First-principles data

## bare (100) face of TiN, Mo(CO)6 adsorbed on a full inhibitor layer of pivalic acid (bound by tBuCOOH → C5H9O2* + ½ H2; 3.9 per nm²), less one molecule per cell,, 1.78 nm² cell
transition-state theory on optB88-vdW//r2SCAN+rVV10 results
remark: not checked against measurements; its electronic state is in doubt; with estimated vibrations
decadic logarithm of the molecular desorption rate constant in s⁻¹ at 150 °C: 11.2
decadic logarithm of the molecular desorption rate constant in s⁻¹ at 250 °C: 12.2
decadic logarithm of the molecular desorption rate constant in s⁻¹ at 350 °C: 12.9

## a-SiO2 with a surface OH coverage of 4.1 per nm², dicarbonyl(methylcyclopentadienyl)(nitrosyl)molybdenum adsorbed on a full inhibitor layer of (dimethylamino)trimethylsilane (bound by SiMe3(NMe2) + H* → SiC3H9* + C2H7N; 2.8 per nm²), less one molecule per cell,, 1.45 nm² cell
transition-state theory on optB88-vdW//r2SCAN+rVV10 results
remark: not checked against measurements; one patch of a glass that a learned potential made; the slab has a lower form; with estimated vibrations
activation energy for molecular desorption from the Arrhenius equation at 250 °C: 0.84 eV
decadic logarithm of the molecular desorption rate constant in s⁻¹ at 150 °C: 7.9
decadic logarithm of the molecular desorption rate constant in s⁻¹ at 250 °C: 9.8
decadic logarithm of the molecular desorption rate constant in s⁻¹ at 350 °C: 11.1

## bare Cu(100) slab, reaction Ru(EtCp)2 → C14H17Ru* + H* (by C-H scission; Ru(EtCp)2 = bis(ethylcyclopentadienyl)ruthenium) at a full inhibitor layer of aniline (bound by aniline → C6H6N* + ½ H2; 3.9 per nm²), 1.01 nm² cell, gas at 10 Pa
transition-state theory on optB88-vdW//r2SCAN+rVV10 results
remark: not checked against measurements; with estimated vibrations
log10 of the rate constant of the reverse reaction in s⁻¹ at 250 °C: 9.4
lg of the reactive collision probability at the surface at 250 °C: -21.7

## bare Mo(110) slab, reaction [C8H17O3P]H* + MoCl5 → [C8H17O3P]MoCl4* + HCl at a full inhibitor layer of octylphosphonic acid (bound by OctPO3H2 → PC8H18O3* + ½ H2; 5.9 per nm²), 1.54 nm² cell, gas at 10 Pa
transition-state theory on rev-vdW-DF2//r2SCAN+rVV10 results
remark: not checked against measurements; from a constrained structure, not a true saddle; the adsorbed precursor is ionized, so this holds only at about one per cell; with estimated vibrations
Arrhenius activation energy at 400 °C, relative to the adsorbed state: 8.11 eV
log10 of the first-order rate constant for reaction of the adsorbed species, in s⁻¹, at 400 °C: -48.7

## bare W(110) slab, reaction Zr(NMe2)4 → C8H23N4Zr* + H* (by C-H scission; Zr(NMe2)4 = tetrakis(dimethylamido)zirconium) at a full inhibitor layer of aniline (bound by aniline → C6H6N* + ½ H2; 2.7 per nm²), 1.48 nm² cell
rev-vdW-DF2//r2SCAN+rVV10 results
remark: not checked against measurements; an unconfirmed saddle
apparent barrier (transition state vs. separated reactants): 0.33 eV
activation energy E_a referenced to the adsorbed state: 1.18 eV
ΔE‡ shift of the TS level by the inhibitor (inhibited − uninhibited, best site on each): 3.54 eV

## clean CoSi2(111) whose top three atomic planes are Si, Co and Si, in that order, tetrakis(dimethylamido)hafnium adsorbed on a full inhibitor layer of aniline (bound by aniline → C6H6N* + H*; 3.6 per nm²), less one molecule per cell,, 1.10 nm² cell, gas at 10 Pa
transition-state theory on optB88-vdW//r2SCAN+rVV10 results
remark: not checked against measurements; with estimated vibrations
log₁₀ of the equilibrium fractional surface coverage of the undissociated molecule at 250 °C, reactions excluded: -4.4

## bare noncrystalline HfO2, (1-ethyl-1,4-cyclohexadiene)(ethylbenzene)ruthenium adsorbed, 1.19 nm² cell
rev-vdW-DF2//r2SCAN+rVV10 results
remark: this method missed its lab check on desorption; one patch of a glass that a learned potential made
molecular adsorption energy, E(surface + molecule) − E(surface) − E(molecule): -1.41 eV

## native oxide of tungsten, modeled as amorphous WO3 with 4.1 OH per nm², bis(ethylbenzene)molybdenum adsorbed, 1.46 nm² cell
optB88-vdW//r2SCAN+rVV10 results
remark: not checked against measurements; an electron probably moves on adsorption; one patch of a glass that a learned potential made; the adsorbed molecule is an ion
molecular adsorption energy, E(surface + molecule) − E(surface) − E(molecule): -1.92 eV

## bare Ru(0001) slab, reaction C5H9O2* + H2 → tBuCOOH + H* at a full inhibitor layer of pivalic acid (bound by tBuCOOH → C5H9O2* + ½ H2; 3.8 per nm²), 1.57 nm² cell
RPBE//r2SCAN+rVV10 results
remark: r2SCAN+rVV10 missed its lab check on layers' densities and losses; a bond of the adsorbed molecule is much longer than in the gas
activation energy E_a referenced to the adsorbed state: 0.56 eV

## a-Al2O3 with a surface OH coverage of 7.2 per nm², reaction [C8H17O3P]H* + MoO2Cl2 → [C8H17O3P]MoO2Cl* + HCl at a full inhibitor layer of octylphosphonic acid (bound by OctPO3H2 → OctPO3H2*; 4.5 per nm²), less one molecule per cell,, 1.11 nm² cell
r2SCAN+rVV10 results
remark: not checked against measurements; from a constrained structure, not a true saddle; one patch of a glass that a learned potential made; the products lie above the transition state; the reference layer relaxed to a lower form; the slab has a lower form
apparent barrier (transition state vs. separated reactants): -0.39 eV

## bare (110) face of NiAl, tetrakis(tert-butoxo)hafnium adsorbed, 0.92 nm² cell, gas at 10 Pa
transition-state theory on r2SCAN+rVV10 results
remark: not checked against measurements; crowded by its periodic images
log₁₀ of the equilibrium fractional surface coverage of the undissociated molecule at 250 °C, reactions excluded: -2.1

## AlN(0001), with NH2 on three in four of the top Al atoms and NH3 on the rest, carrying the product of N-H* + Ru(cymene)(chd) → N-Ru(cymene)(chd·H)*, reaction Ru(cymene)(chd·H)* + H2 → Ru(chd·H)(H2)* + cymene (with the co-reactant's H-H bond parted), 1.00 nm² cell, gas at 10 Pa
transition-state theory on optB88-vdW//r2SCAN+rVV10 results
remark: not checked against measurements; the polar slab has an unscreened field; the precursor's own reaction is doubtful; the reference surface relaxed to a lower form
−k_B d ln k_des/d(1/T) of the gaseous product at 250 °C: 0.81 eV
base-10 logarithm of the product desorption rate constant in s⁻¹ at 250 °C: 9.6

## bare Co(0001), reaction C6H17N2Si* → CH2* + C5H15N2Si* at a full inhibitor layer of bis(dimethylamino)dimethylsilane (bound by SiMe2(NMe2)2 → SiC6H17N2* + ½ H2; 0.7 per nm²), 1.47 nm² cell
rev-vdW-DF2//r2SCAN+rVV10 results
remark: r2SCAN+rVV10 missed its lab check on layers' densities and losses
activation energy: 0.13 eV

## NH2/NH-terminated amorphous Si3N4 (4.3 NH2/nm², 4.3 NH/nm²), reaction N-H* + Ru(EtCp)2 → N-Ru(EtCp)* + EtCpH (Ru(EtCp)2 = bis(ethylcyclopentadienyl)ruthenium) at a full inhibitor layer of phenol (bound by phenol → C6H5O* + H*; 1.7 per nm²), less one molecule per cell,, 1.16 nm² cell
optB88-vdW//r2SCAN+rVV10 results
remark: not checked against measurements; its edge-sharing tetrahedra may be unusually reactive; one patch of a glass that a learned potential made; the slab has a lower form
E(adsorbed products) − E(separated reactants): 0.27 eV
ΔE, separated reactants → separated products: 1.82 eV

## (NH2 + H)/Si(100)-(2×1) (1 NH2 and 1 H per dimer, all NH2 on the same side of the row), reaction N-H* + RuCp2 → N-Ru(C5H5)* + CpH (RuCp2 = bis(cyclopentadienyl)ruthenium), 1.18 nm² cell
ωB97M-V//r2SCAN+rVV10 results
remark: r2SCAN+rVV10 missed its lab check on barriers; a higher saddle may lie on the way
activation energy E_a referenced to the adsorbed state: 2.81 eV
apparent barrier (transition state vs. separated reactants): 2.06 eV

## distorted cubic TaN(100), bare, reaction HfCp(NMe2)3 → Hf(C5H5)(NMe2)2* + NMe2* (HfCp(NMe2)3 = (cyclopentadienyl)tris(dimethylamido)hafnium), 1.54 nm² cell
r2SCAN+rVV10 results
remark: this method missed its lab check on barriers; a structure isn't fully relaxed; includes a rearrangement of the surface; the ideal slab's distortion is peculiar to this cell
activation energy E_a referenced to the adsorbed state: 0.59 eV

## bare Rh(111) slab, reaction Hf(NMe2)4 → Hf(NMe2)3* + NMe2* (Hf(NMe2)4 = tetrakis(dimethylamido)hafnium), 0.99 nm² cell
RPBE//r2SCAN+rVV10 results
remark: not checked against measurements; its electronic state is in doubt; r2SCAN+rVV10's magnetism here may be an artefact
E(adsorbed products) − E(separated reactants): 1.03 eV

## wurtzite-structure (B4) CoO(0001) with 5.7 bridging OH per nm², standing in for the native oxide of cobalt, reaction Ru(acac)2(CO)2 → Ru(acac)(CO)2* + acac* (Ru(acac)2(CO)2 = bis(acetylacetonato)dicarbonylruthenium), 1.40 nm² cell, gas at 10 Pa
transition-state theory on optB88-vdW//r2SCAN+rVV10 results
remark: r2SCAN+rVV10 missed its lab check on sticking probabilities; a lower path may exist; a lower, reacted state exists; this method nearly closes the oxide's gap
Arrhenius activation energy at 250 °C, relative to the adsorbed state: 1.19 eV
log10 of the first-order rate constant for reaction of the adsorbed species, in s⁻¹, at 250 °C: 0.1
log10 of the rate constant of the reverse reaction in s⁻¹ at 250 °C: -1.4
log10 of the forward turnover frequency in s⁻¹ at 250 °C, neglecting the reverse reaction: -4.9

## W(110), with half a layer of O in threefold hollows (2×1) versus amorphous SiO2 with 4.1 OH per nm², initial uptake of RuO4 with no inhibitor, precursor at 10 Pa
transition-state theory on r2SCAN+rVV10 (no better than guessing on published processes) results
remark: this method missed its lab check on sticking probabilities; first steps on ideal surfaces, not a film's selectivity; one patch of a glass that a learned potential made; the limits are for a further step that takes 1 s or no time; the slab has a lower form; this approach missed its lab check on selectivity; uptake on O-covered W may be too high
lower bound on log10 of the O/W-to-SiO2 uptake rate ratio (150 °C): 11.3
lower bound on log10 of the O/W-to-SiO2 uptake rate ratio (250 °C): 10.0
lower bound on log10 of the O/W-to-SiO2 uptake rate ratio (350 °C): 9.1
upper limit of log10 of the uptake rate on oxygen-covered tungsten over that on SiO2 at 150 °C: 23.4
upper limit of log10 of the uptake rate on oxygen-covered tungsten over that on SiO2 at 250 °C: 22.0
upper limit of log10 of the uptake rate on oxygen-covered tungsten over that on SiO2 at 350 °C: 21.1